GGA-PBE run on ordered Hf0.5Ti0.5O2 (P2_1/c, No. 14) finished: shortest bond length from Ti to its first coordination sphere = 1.957 angstrom, maximum first-shell bond length around titanium = 2.037 angstrom
GGA-PBEsol run on ordered Hf0.5Ti0.5N (C2/m, No. 12) finished: shortest bond length from Ti to its first coordination sphere = 2.120 angstrom, maximum first-shell bond length around titanium = 2.249 angstrom
GGA-PBEsol run on O6Si2Ti (C2, No. 5) finished: shortest bond length from Ti to its first coordination sphere = 1.802 angstrom, maximum first-shell bond length around titanium = 1.807 angstrom
GGA-PBE run on O4TiW (P2_1/c, No. 14) finished: shortest bond length from Ti to its first coordination sphere = 2.015 angstrom, maximum first-shell bond length around titanium = 2.044 angstrom
GGA-PBEsol run on SrTiO3 (Amm2), -0.8% uniaxial strain along [100] (remark: doubtful: the cell may not be fully relaxed) finished: shortest bond length from Ti to its first coordination sphere = 1.896 angstrom, maximum first-shell bond length around titanium = 2.016 angstrom
r²SCAN run on ordered Zr0.5Ti0.5N (C2/m, No. 12) finished: shortest bond length from Ti to its first coordination sphere = 2.125 angstrom, maximum first-shell bond length around titanium = 2.231 angstrom
GGA-PBEsol run on CCrNTi (Cm, No. 8) finished: shortest bond length from Ti to its first coordination sphere = 2.083 angstrom, maximum first-shell bond length around titanium = 2.112 angstrom
GGA-PBEsol run on Ge2MoSi2Ti (C2, No. 5) finished: shortest bond length from Ti to its first coordination sphere = 2.573 angstrom, maximum first-shell bond length around titanium = 3.237 angstrom
GGA-PBEsol run on HfO8TiZr2 (Pm, No. 6) finished: shortest bond length from Ti to its first coordination sphere = 1.804 angstrom, maximum first-shell bond length around titanium = 2.012 angstrom
r2SCAN+D3(BJ) run on ordered Zr0.5Ti0.5Se2 (P2/m, No. 10) finished: shortest bond length from Ti to its first coordination sphere = 2.575 angstrom, maximum first-shell bond length around titanium = 2.576 angstrom
GGA-PBE run on Ge2HfSi2Ti3 (Pm, No. 6) finished: shortest bond length from Ti to its first coordination sphere = 2.573 angstrom, maximum first-shell bond length around titanium = 2.959 angstrom
r²SCAN run on HfO6Sr2Ti (Amm2, No. 38), +1.5% (001) biaxial strain (remark: doubtful) finished: shortest bond length from Ti to its first coordination sphere = 1.860 angstrom
GGA-PBE run on ordered Hf0.25Ti0.75Si (Pm, No. 6) finished: shortest bond length from Ti to its first coordination sphere = 2.569 angstrom, maximum first-shell bond length around titanium = 2.844 angstrom
GGA-PBEsol run on ordered TiGe0.5Si1.5 (P2/c, No. 13) finished: shortest bond length from Ti to its first coordination sphere = 2.551 angstrom, maximum first-shell bond length around titanium = 3.244 angstrom
r²SCAN run on N3TaTiW (Pm, No. 6) finished: shortest bond length from Ti to its first coordination sphere = 2.157 angstrom, maximum first-shell bond length around titanium = 2.212 angstrom
GGA-PBEsol run on Al6TaTi (C2/m, No. 12) finished: shortest bond length from Ti to its first coordination sphere = 2.682 angstrom, maximum first-shell bond length around titanium = 2.875 angstrom